Simulation summary

1. orthorhombic yttrium fluoride, electron transport: r2SCAN + spin-orbit coupling Seebeck coefficient at 300 K and a carrier concentration of 1e+18 cm⁻³ -722 μV/K, Seebeck coefficient at 300 K and a carrier concentration of 1e+19 cm⁻³ -524 μV/K, Seebeck coefficient at 300 K and a carrier concentration of 1e+20 cm⁻³ -326 μV/K, Seebeck coefficient at 300 K and a carrier concentration of 1e+21 cm⁻³ -139 μV/K
2. Li<sub>4</sub>Ca<sub>3</sub>Si<sub>2</sub>N<sub>6</sub> (space group C2/m, monoclinic), at 300 K: r²SCAN κ<sub>L</sub>,a 4.6 W/m-K, b-direction phonon thermal conductivity k<sub>ph</sub> 3.8 W/m-K, κ<sub>L</sub>,c 4.6 W/m-K
3. calcium zirconium borate (CaZr(BO<sub>3</sub>)<sub>2</sub>) (space group R-3, rhombohedral): r²SCAN vibrational frequency with the highest IR intensity 1215 cm⁻¹, band strength A of the most intense IR absorption 6409 km/mol, ΣI_IR 10778 km/mol, highest polar LO phonon frequency 1392 cm⁻¹
4. Cu2Sb-type manganese aluminum germanide, at 600 K: r²SCAN median free path ℓ of the phonons that carry heat 15 nm, thermal-conductivity-weighted median phonon group velocity 3.2 km s⁻¹, median phonon lifetime (heat-carrying modes) 4.5 ps
5. ordered Cd<sub>0.5</sub>Zn<sub>0.5</sub>S (space group Pmc2<sub>1</sub>, orthorhombic), electron transport: r2SCAN + spin-orbit coupling Seebeck coefficient at 300 K and a carrier concentration of 1e+18 cm⁻³ -275 μV/K, Seebeck coefficient at 300 K and a carrier concentration of 1e+19 cm⁻³ -108 μV/K, Seebeck coefficient at 300 K and a carrier concentration of 1e+20 cm⁻³ -28 μV/K
6. CaMgF<sub>4</sub> (space group C2/c, monoclinic), at 600 K: r²SCAN lattice thermal conductivity 2.5 W/m-K, lattice thermal conductivity without isotope scattering 2.5 W/m-K, κ<sub>ph</sub> with boundary scattering for 100 nm grains 2.3 W/m-K, thermal diffusivity due to phonons 0.77 mm²/s, C<sub>V</sub>/V 3.23 MJ/(m³ K), heat-capacity-weighted anharmonic phonon linewidth as a percentage of frequency 7.3
7. Cu2MgO4 (space group I41/a), at 600 K: r²SCAN third-order anharmonic force in classically sampled thermal configurations as a percent of the harmonic force 20, percent 4-phonon contribution to τ⁻¹ of heat-carrying phonons 21, percentage contribution of tunneling to thermal conductivity 22
8. Sn2Nb2O7 (space group C2/m): r²SCAN nearest-neighbour bond length d(Nb–O) 1.84 Å, nearest-neighbour bond length d(Sn–O) 2.19 Å
9. ThRhGa (space group P-62m): r²SCAN phonon energy at 50% accumulation of the 77 K electrical resistivity 11 meV
10. ordered Mg<sub>0.5</sub>Zn<sub>0.5</sub>O (space group Pmc2<sub>1</sub>, orthorhombic), Mg(2p3/2) photoemission peak: HSE06 BE relative to the VBM 46.73 eV
11. CaGa<sub>2</sub>As<sub>2</sub>O<sub>7</sub> (space group R32, rhombohedral): r²SCAN energy above hull (E<sub>hull</sub>) 21 meV per atom, cohesive energy per atom 4.77 eV/atom, density 4.02 g/cm³
12. MnPdAsO6 (space group C2/c), at 300 K: r2SCAN+U κ<sub>L</sub>,a 18 W/m-K, b-direction phonon thermal conductivity k<sub>ph</sub> 15 W/m-K, κ<sub>L</sub>,c 6.9 W/m-K
13. Bi<sub>4</sub>MgTe<sub>7</sub> (space group P-3m1, trigonal): r2SCAN+rVV10 V/N 34 Å3/atom
14. yttrium thiophosphate (YPS<sub>4</sub>) (space group P-1, triclinic): r2SCAN+rVV10 Y rms displacement from equilibrium along a, ⟨u_a²⟩^(1/2), at 298 K 0.105 Å, rms displacement of Y along the b axis at 298 K 0.120 Å, 298 K rms displacement ⟨u_c²⟩^(1/2) of yttrium atoms 0.142 Å, P rms displacement from equilibrium along a, ⟨u_a²⟩^(1/2), at 298 K 0.106 Å, rms displacement of P along the b axis at 298 K 0.105 Å, 298 K rms displacement ⟨u_c²⟩^(1/2) of phosphorus atoms 0.129 Å
15. MgNb<sub>4</sub>O<sub>10</sub> (space group P1, triclinic): r²SCAN mean onsite force constant of the magnesium atoms 190 N/m, mean onsite force constant of the niobium atoms 450 N/m, mean onsite force constant of the oxygen atoms 214 N/m
16. α-quartz germanium dioxide, p-type carriers: r2SCAN + spin-orbit coupling (remark: The holes are so heavy that they may hop rather than move in bands, which the calculation assumes) Seebeck coefficient at 600 K and a carrier concentration of 1e+18 cm⁻³ 884 μV/K, Seebeck coefficient at 600 K and a carrier concentration of 1e+19 cm⁻³ 686 μV/K, Seebeck coefficient at 600 K and a carrier concentration of 1e+20 cm⁻³ 487 μV/K, Seebeck coefficient at 600 K and a carrier concentration of 1e+21 cm⁻³ 288 μV/K
17. Sc<sub>2</sub>Te (space group Pnma, orthorhombic): r²SCAN mean onsite force constant of the scandium atoms 92 N/m, mean onsite force constant of the tellurium atoms 120 N/m
18. tribarium silicate (Ba<sub>3</sub>SiO<sub>5</sub>) (space group I4/mcm, tetragonal), Ba(3d5/2) photoemission peak: HSE06 BE relative to the VBM 774.08 eV
19. cinnabar (mercury sulfide): r²SCAN hole polaron binding energy (Fröhlich model) 44 meV, Fröhlich polaron binding energy E<sub>p</sub> (electron) 30 meV
20. K<sub>4</sub>BeP<sub>2</sub> (space group R-3m, rhombohedral), p-type carriers: HSE06 + spin-orbit coupling Seebeck coefficient at 900 K and a carrier concentration of 1e+18 cm⁻³ 832 μV/K, Seebeck coefficient at 900 K and a carrier concentration of 1e+19 cm⁻³ 634 μV/K, Seebeck coefficient at 900 K and a carrier concentration of 1e+20 cm⁻³ 435 μV/K, Seebeck coefficient at 900 K and a carrier concentration of 1e+21 cm⁻³ 234 μV/K
21. Sc2RuAl3 (space group P63/mmc): r²SCAN one-dimensional rms displacement of Sc atoms at 298 K 0.081 Å, one-dimensional rms displacement of Ru atoms at 298 K 0.073 Å, one-dimensional rms displacement of Al atoms at 298 K 0.074 Å
22. rock-salt indium nitride (space group Fm-3m, cubic), p-type carriers: r2SCAN + spin-orbit coupling (remark: The undoped crystal's own electrons and holes change the coefficient by 10 μV/K or more up to 10¹⁹ per cm³ at 600 K and up to 10²⁰ at 900 K, and the second set's often at heavier doping and lower temperature too. Those values, of which some even have their sign reversed, hang on the gap, and on giving electrons and holes the same relaxation time. r2SCAN usually makes a gap too narrow. HSE06 gives these bands a gap of 0.96 eV) maximum S²σ/τ at 300 K 160 ×10¹⁰ W/(m K² s), maximum S²σ/τ at 600 K 260 ×10¹⁰ W/(m K² s), maximum S²σ/τ at 900 K 330 ×10¹⁰ W/(m K² s)
23. Ba2MgS3 (space group Pnma), holes: HSE06 + spin-orbit coupling Seebeck coefficient at 300 K and a carrier concentration of 1e+18 cm⁻³ 530 μV/K, Seebeck coefficient at 300 K and a carrier concentration of 1e+19 cm⁻³ 335 μV/K, Seebeck coefficient at 300 K and a carrier concentration of 1e+20 cm⁻³ 164 μV/K, Seebeck coefficient at 300 K and a carrier concentration of 1e+21 cm⁻³ 55 μV/K
24. CuNbO3F (space group P-1), at 600 K: r²SCAN phonon frequency below which 50% of the heat is carried 69 cm⁻¹, phonon frequency below which 90% of the heat is carried 331 cm⁻¹